Calculated properties

Compound & System & Functional & Remark & Energy relative to 0.75 perovskite SrZrO3 + 0.25 perovskite SrSnO3 [meV per formula unit] \\
\hline
perovskite SrZrO3 with 2 Sn for Zr in 8 formula units & one quasi-random cell, stress-free & r²SCAN+rVV10 & not checked against measurements & -24.9 \\